Simulation summary

| compound | space group | case | functional | remark | result |
|---|---|---|---|---|---|
| trigonal cobalt selenide CoSe | P3̄m1, no. 164 | Te at the Se position, 1 in 18 | HISS | doubtful: the cells may be in different spin or electronic states, so their differences needn't come from the stated change | N(E) within ~0.4 eV of E_F 0.415 states/eV per atom |
| rhombohedral ordered W₀.₆Mo₀.₄ | R3̄m, no. 166 | (0001)-oriented surface, 13.6 Å film | MS-PBEl | - | N(E) within ~0.2 eV of E_F 0.595 states/eV per atom |
| tetragonal intermetallic CaNi₂Ga₂ | P4/nmm, no. 129 | - | PET-OMat-S (machine-learned potential) | - | elastic stiffness c44 31.89 GPa; Voigt-Reuss-Hill Poisson ratio ν_VRH 0.393; longitudinal sound velocity v_l (polycrystalline) 4.303 km/s; transverse wave speed c_T in a polycrystalline solid 1.804 km/s; Θ_D (elastic) 236.8 K |
| tetragonal BaZn₂AsSb | P4/nmm, no. 129 | (100)-oriented surface, 9.7 Å film | DFT-HSE06 | - | theoretical bandgap 0.00 eV |
| orthorhombic strontium lead telluride Sr₃PbTe₄ | Pmmm, no. 47 | neutral native Te interstitial, 32-atom cell, from the pure elements | DFT-PBEsol | - | defect formation energy 2.21 eV |
| monoclinic ZrSnS₂Se₂ | C2/m, no. 12 | Pt at the Sn position, 1 in 6 | r2SCAN0 | - | theoretical maximum gap around the Fermi energy 1.563 eV; theoretical HOMO-LUMO gap 1.563 eV |
| BiSeO3Cl | P212121 | neutral Se interstitial, 24-atom cell, from the pure elements | DFT-r2SCAN | - | defect formation energy 1.95 eV |
| trigonal titanium bismuth nitride Ti₆Bi₂N | P3̄m1, no. 164 | neutral O in an interstitial position, 27-atom cell | DFT-PBEsol | - | N(E) within ~0.4 eV of E_F 1.020 states/eV per atom |
| monoclinic titanium tantalum carbide TiTa₂C₂ | C2/c, no. 15 | (110)-oriented surface, 4.4 Å film | DFT-HSE06 | - | work function φ 3.21 eV |
| rhombohedral CdAlAsSe | R3m, no. 160 | (112̄0)-oriented surface, 6.2 Å film | DFT-PBEsol | - | electron affinity (EA) 4.43 eV |
| Mg2SeI2 | - | Cl substituting for Se in a sheet, 1 in 9 | DFT-r2SCAN | - | work function φ 3.19 eV |
| monoclinic strontium aluminum vanadium oxide SrAlVO₅ | C2/c, no. 15 | neutral Sr monovacancy, 32-atom cell, from the pure elements | DFT-HSE06 | doubtful: it includes the strain energy of another functional's geometry | defect formation energy 9.59 eV |
| orthorhombic cesium lutetium bromide CsLu₂Br₇ | Cmmm, no. 65 | - | DFT-r2SCAN | doubtful: two programs disagree under PBEsol | hole conductivity effective mass (directional harmonic mean) 1.853 m_e |
| tetragonal intermetallic Ta₂VFe | P4/mmm, no. 123 | (110)-oriented surface, 8.7 Å film | PET-OMat-S (machine-learned potential) | - | E_surf 2.36 J/m² |
| tetragonal intermetallic MnPdNiGa | I4̄m2, no. 119 | (100)-oriented surface, 3.8 Å film | DFT-r2SCAN | - | magnetic moment 1.15 μB per atom |
| tetragonal La₂AsSe | P4/mmm, no. 123 | S at the Se position, 1 in 8 | DFT-r2SCAN | - | N(E) within ~0.4 eV of E_F 0.379 states/eV per atom |
| orthorhombic ordered Ca₃Sn₀.₅Si₀.₅O | Pmma, no. 51 | - | DFT-PBEsol | - | enthalpy of formation -1.61 eV/atom |
| orthorhombic iridium boride IrB | Cmcm, no. 63 | (100)-oriented surface, 6.0 Å film | r2SCAN+SOC | - | N(E) within ~0.2 eV of E_F 0.398 states/eV per atom |
| orthorhombic CdHg₂SeTe₂ | Cmc2₁, no. 36 | (010)-oriented surface, 3.9 Å film | r2SCAN+D4 | - | theoretical E_g^dir 1.425 eV |
| hexagonal Pd2Ge | P-62m | - | SOGGA | - | theoretical bandgap 0.00 eV |
| ThTlAuSeS2 | Cmcm | - | DFT-HSE06 | - | theoretical bandgap 2.14 eV |
| tetragonal tantalum nickel platinum silicide Ta₂NiPtSi₂ | P4̄m2, no. 115 | - | DFT-r2SCAN | - | D_calc 11.40 g/cc; average nearest-neighbor distance 2.464 angstrom; average distance from Pt to its 8 nearest neighbors 2.587 angstrom; average distance from Ni to its 8 nearest neighbors 2.446 angstrom |
| trigonal Ta₂NbSiC₄ | P3m1, no. 156 | (112̄0)-oriented surface, 6.6 Å film | DFT-r2SCAN | - | E_surf 2.02 J/m² |
| URhGa5 | P4/mmm | Ta substituting for U, 1 in 4 | PBEsol+SOC | doubtful | N(E) within ~0.4 eV of E_F 0.720 states/eV per atom; net spin magnetization integrated over the cell 1.698 Bohr magnetons; largest local spin magnetic moment μ_spin 1.302 Bohr magnetons; magnitude of the largest atomic orbital magnetic moment 1.271 Bohr magnetons |